Simulation summary

1. amorphous In-Ga-O with In:Ga = 3:1, In atom (neighbours O at 2.14, 2.20, 2.21, 2.33, 2.41 and 2.48 Å; H at 1.84 Å; nearest metal In at 3.33 Å; 1.84 Å from the defect) at interstitial H (charge -1; as H on metal; nearest metals In at 1.8 Å, In at 2.0 Å, Ga at 2.8 Å, In at 3.0 Å and Ga at 3.7 Å): HSE06 ΔSCF on r2SCAN geometries (remark: not checked against measurements; a learned potential made the glass; usually not the lowest form at this charge; without the cell's charged background, about 0.2 eV higher per unit of positive charge) core-level In 3d binding-energy shift (relative to its element's mean in the defect-free film) -0.29 eV
2. dissociative electron ionisation of an isolated MoOCl molecule giving neutral MoO, Cl⁺ and 2 outgoing electrons: B2GP-PLYP-D3(BJ)//ωB97X-D3(BJ) (remark: not checked against measurements) thermochemical threshold energy at 0 K 17.68 eV